Computed values

## Nb3Sb (space group Pm-3n, No. 223), r2SCAN lattice parameters and atomic positions
LAK results
mean Fermi velocity: 3.58 ×10⁵ m/s

## one ruthenium atom replacing a host atom 5.2 Å beneath the (100) face of ferromagnetic nickel
RPBE on rescaled rev-vdW-DF2 geometries results
remark: the same calculation in rev-vdW-DF2 missed its lab check on pure metals
substitution energy (Ru taken from solid Ru, Ni returned to ferromagnetic solid Ni): 0.43 eV

## a-SiO2 with an OH site density of 4.1 sites/nm², reaction O-H* + Ru(C6H6)(chd) → O-Ru(C6H6)(chd·H)* (Ru(C6H6)(chd) = (benzene)(1,3-cyclohexadiene)ruthenium) at a full inhibitor layer of acetic acid (bound by AcOH + OH* → C2H3O2* + H2O; 3.4 per nm²), less one molecule per cell,, in-plane cell area 1.45 nm², pressure of the gas 10 Pa
transition-state theory on optB88-vdW//r2SCAN+rVV10 results
remark: not checked against measurements; a spectator ligand has slipped on or left its metal; an unconfirmed saddle; one patch of a glass that a learned potential made; the product can fall back, so it assumes a further step that takes 1 s; the slab has a lower form; with estimated vibrations
log10 of the net rate per site in s⁻¹, ignoring competing reactions (150 °C): -14.9
log10 of the net rate per site in s⁻¹, ignoring competing reactions (250 °C): -14.9
log10 of the net rate per site in s⁻¹, ignoring competing reactions (350 °C): -15.0

## bare, unpassivated amorphous InGaZnO4, surface In atom (bonded to 4 O, and to Cl of the adsorbate; 1.1 Å below the adsorbate-free surface's top heavy atom) beside intact adsorbed GaCl3, θ = 0.86 nm⁻²
r2SCAN ΔSCF on r2SCAN+rVV10 geometries results
remark: its lab check passed, but had no case like this; one small patch, and a learned potential made the glass; partly dissociated, with a bond stretched by over 18%
core-level In 3d5/2 binding-energy shift (relative to the substrate's own line): 0.09 eV
initial-state part of the In 3d5/2 shift (relative to the substrate's own line): -0.03 eV
final-state (screening) part of the In 3d5/2 shift (relative to the substrate's own line): 0.12 eV

## clean c-TaN(100) with a distorted structure, surface Ta atom (bonded to H and 5 N; 0.5 Å below the adsorbate-free surface's top heavy atom; one of 3 alike) beside reacted trisilylamine (split into SiH2 (on N and Ta), 3 × H (on Ta) and H4NSi2 (on N and Ta)), θ = 0.65 nm⁻²
r2SCAN+rVV10 results
remark: the thin slab distorts; the surface is metastable, as it has a lower form; other products may be lower
bond length Ta-H: 1.78 Å
shortest bond length Ta-N: 2.19 Å
longest bond length Ta-N: 2.39 Å

## In-Ga-Zn oxide (amorphous, 2:2:1 metal atomic ratio), In atom (bonded to 6 O; 3.95 Å from the defect) at interstitial H (charge +1; as a hydroxyl; nearest metals Zn at 2.5 Å, Zn at 2.6 Å, Ga at 2.7 Å, In at 2.7 Å and In at 2.9 Å)
HSE06 on r2SCAN geometries results
remark: such values missed their lab check, which had only other elements; a learned potential made the glass
quadrupole coupling C_Q of ¹¹⁵In: 146 MHz

## asymmetric 61.9° grain boundary (1 -5 5)/(-7 -1 1) (Σ17) in fluorite CoSi2
LAK + Landauer transport results
remark: the same calculation in r2SCAN missed its lab check on pure metals' clean boundaries; may depend on the cell's size; a form of nearly equal energy has another resistance; may not be converged
specific resistance: 3.09 fΩ m²
mean electron reflection probability (incident from the (1 -5 5) grain): 71.1 %
mean electron reflection probability (incident from the (-7 -1 1) grain): 70.7 %
Landauer conductance per area: 0.2296 ×10¹⁵ S/m²

## the reaction SiH2OC(CH3)(CHC(CH3)(O))* → SiHOC(CH3)(CHC(CH3)(O))* + H* on Ru/Si-terminated CsCl-type RuSi(110)
r2SCAN+rVV10//rev-vdW-DF2 results
remark: the same calculation in rev-vdW-DF2 missed its lab check
activation barrier from the adsorbed reactant: 0.55 eV

## clean NiAl(110) surface, surface Al atom (bonded to 6 Ni and 4 Al, and to F of the adsorbate; 0.1 Å above the adsorbate-free surface's top heavy atom; Al-Ni 2.46 to 2.62 Å, Al-Al 2.88 to 3.01 Å, Al-adsorbate F 1.70 Å; one of 2 alike) beside reacted SF6 (split into F3S (on Ni) and 3 × F (on Al)), θ = 1.08 nm⁻²
PBEsol ΔSCF on r2SCAN+rVV10 geometries results
remark: its lab check passed, but had no case like this; other products may be lower
core-level Al 2p3/2 binding-energy shift (relative to the substrate's own line): 0.31 eV

## gaseous NbO2Cl, name: chlorodioxoniobium
PBE0-D3(BJ)//ωB97X-D3(BJ) results
remark: not checked against measurements
vertical ionization energy: 10.95 eV
adiabatic ionization energy: 10.57 eV
vertical electron affinity: 2.27 eV
adiabatic electron affinity: 2.43 eV
anion vertical detachment energy: 2.62 eV

## ZrO2 (polar orthorhombic, Pca2_1) co-doped with La on 3.12% and Al on 3.12% of cation sites, with charge-compensating vacancies on 1.56% of the O sublattice, 0 GPa, Zr30LaAlO63 quasirandom supercell, single configuration
r2SCAN+rVV10 results
density: 5.984 g/cm³
effective polar phonon frequency: 301 cm-1

## PH2 adsorbed on δ-Ni2Si(100) (b < a < c setting) with Ni termination
RPBE//rev-vdW-DF2 results
remark: the same calculation in rev-vdW-DF2 missed its lab check
formation energy (against PH3(g) and H2(g)): -1.17 eV

## Ti2N (space group P42/mnm, No. 136), Al impurity, chemical potentials bounded by the elemental phases or spontaneous vacancy formation, competing compounds not considered
optB86b-vdW on r2SCAN geometries results
remark: not checked against measurements
equilibrium activation energy of diffusion as an interstitial, from its most stable site (Ti-rich): 2.59 eV
equilibrium activation energy of diffusion as an interstitial, from its most stable site (N-rich): 4.77 eV

## the gas-phase dissociation BMe3(NCMe) → BMe3 + MeCN, NCMe: acetonitrile
CCSD(T)//ωB97X-D3(BJ) results
remark: not checked against measurements
bond dissociation energy at 0 K: 0.15 eV

## NH2/NH-terminated β-Si3N4(0001) (6.0 NH2 nm⁻², 6.0 NH nm⁻²), reaction N-H* + Hf(NEtMe)4 → N-Hf(NEtMe)3* + HNEtMe (first ligand exchange), surface cell area 1.50 nm²
RPBE//r2SCAN+rVV10 results
remark: r2SCAN+rVV10 missed its lab check on barriers
activation barrier (from the adsorbed state): 1.76 eV
transition-state energy (relative to the separated reactants): 2.40 eV
reverse barrier (from the adsorbed products): 0.27 eV

## gas-phase dissociative ionization e⁻ + Ir(C5Me5) → Ir⁺ + C5Me5 + 2 e⁻
B2GP-PLYP-D3(BJ)//ωB97X-D3(BJ) results
remark: not checked against measurements; a ground state's spin is unsure
thermochemical threshold energy at 0 K: 12.18 eV

## clean TiN(100) surface, reaction SiH3(NSi2H6) → SiH3* + NSi2H6*, 1.16 nm² surface unit cell
optB88-vdW//r2SCAN+rVV10 results
remark: not checked against measurements; the product isn't quite the equation's
reaction energy (from the separated reactants to the adsorbed products): -1.61 eV

## the reaction Si2Cl6* → 2 SiCl3* on Si-terminated IrSi(011) (axes b < a < c)
harmonic transition-state theory on RPBE//rev-vdW-DF2 results
remark: only an estimate, as no saddle converged
log10 of the backward rate constant in s⁻¹ (300 °C, per site at unit coverages): -12.4
log10 of the reaction probability per collision from the gas (300 °C): -18.3

## additional C atom in a-TiSi, in one cell, at the most stable site, with nearby atoms Si 1.88, Ti 2.10, Ti 2.12, Ti 2.12, Ti 2.15, Ti 2.17 Å away
r2SCAN results
remark: a learned potential made the glass
vibrational frequency of C in the fixed host (lowest of three modes): 541 cm⁻¹
vibrational frequency of C in the fixed host (middle of three modes): 570 cm⁻¹
vibrational frequency of C in the fixed host (highest of three modes): 682 cm⁻¹

## a-TiO2 with an OH site density of 4.1 sites/nm², MoCl5 adsorbed on a full inhibitor layer of trimethoxy(propyl)silane (bound by Si(nPr)(OMe)3 + H* → SiC5H13O2* + CH4O; 2.0 per nm²), less one molecule per cell,, in-plane cell area 1.46 nm², pressure of the gas 10 Pa
transition-state theory on rev-vdW-DF2//r2SCAN+rVV10 results
remark: not checked against measurements; one patch of a glass that a learned potential made; with estimated vibrations
log10 of the equilibrium fractional coverage by the intact molecule, ignoring reactions (400 °C): -3.9

## the gas-phase ligand exchange Ga(CH3)3 + SiH2I2 → Ga(CH3)2I + SiH2ICH3
transition-state theory with Eckart tunneling on CCSD(T)//ωB97X-D3(BJ) results
remark: not checked against measurements; its basis overbinds saddles with such heavy atoms, so the barrier is probably too low
log10 of the rate constant in cm³ molecule⁻¹ s⁻¹ (100 °C, high-pressure limit): -28.2
log10 of the rate constant in cm³ molecule⁻¹ s⁻¹ (200 °C, high-pressure limit): -25.4
log10 of the rate constant in cm³ molecule⁻¹ s⁻¹ (300 °C, high-pressure limit): -23.5
log10 of the rate constant in cm³ molecule⁻¹ s⁻¹ (400 °C, high-pressure limit): -22.2

## fluorinated α-Al2O3(0001), with 10.2 F per nm², reaction Al(NMe2)* + F* + Ga(NMe2)3(g) → Al(NMe2)2* + GaF(NMe2)2(g) at a top Al atom (originally bonded to 3 F and 3 O), in a rebuilt form of the surface, 1.37 nm² cell
ωB97M-V//r2SCAN+rVV10 results
remark: not checked against measurements; the starting site has a lower form; the surface has many rebuilt forms, and lower ones may exist
reaction energy of the ligand's uptake: -0.25 eV

## CHCC/Mo(321) adsorption system
rev-vdW-DF2 results
net Bader charge on the adsorbate: -1.57 e
work function change on adsorption (one adsorbate per 1.11 nm²): -0.01 eV
highest harmonic wavenumber of the adsorbate: 3043 cm-1

## CpRh(C2H4)2/purge/O3/purge sequence for thermal Rh ALD on Rh(211), doses: 10 Pa for 2 s then 100 Pa for 10 s, with 5 s purges
a mean-field microkinetic model on RPBE//rev-vdW-DF2 (worse than guessing on published processes) results
remark: this model missed its lab check; every site acts as a step edge in the model; the precursor already loosens a ligand as it lands; the model has no sink for the precursor's carbon, so any that stays limits growth; saturation is unsure, as dense layers rebuild the surface; no growth of Rh, with solid RhO2 favoured; that may be false, as this functional puts deposition too far uphill; not yet steady
net Rh growth per cycle (100 °C): 0.044 atoms/nm²